First-principles data

intermetallic LaAuIn$_5$ in P4/mmm, #123, neutral La-on-Au antisite defect, calculated in a cell of 28 atoms by r2SCAN → mean outward displacement of first-shell atoms from the defect site 0.157 angstrom, maximum atomic displacement in the host lattice 0.157 angstrom
BiAt in C2/m by PBEsol+D3 → computed width of the largest electronic gap close to E$_F$ 0.254 eV, computed highest occupied to lowest unoccupied eigenvalue gap 0.254 eV
SbGaTe3 in P21/m, sheet, 1 layer by LDA → E$_{vac}$ − E$_{VBM}$ 5.01 eV
KHgC3N3S3 in P21/m, Si substituting for N (site 3 of 3), 16.7% Si by r2SCAN → lattice parameter along the a axis 12.17 angstrom, unit cell dimension b 3.878 angstrom, c-axis lattice parameter 11.47 angstrom, mean dopant–nearest-neighbour distance 1.702 angstrom, volumetric strain based on volume per atom 7.629 %
In$_4$SeS$_3$, free-standing 2D crystal by vdW-DF-C09 → ΔH$_f$ -0.53 eV per atom
tantalum tungsten germanide (TaWGe) in P31m, #157, Nb-for-Ta substitution, substituted fraction x = 1/9 by HSE06 → substitutional energy -0.15 eV
hafnium telluride (Hf$_2$Te$_3$) in P2$_1$/m, #11, (100) surface plane, film 13.9 angstroms in thickness by LDA (remark: doubtful: it includes the strain energy of another functional's geometry) → surface energy per unit area 0.77 J/m^2
magnesium nickel phosphide (MgNi$_5$P$_2$) in Immm, #71, (010) surface plane, film 6.4 angstroms in thickness by BEEF-vdW → electron work function 4.47 eV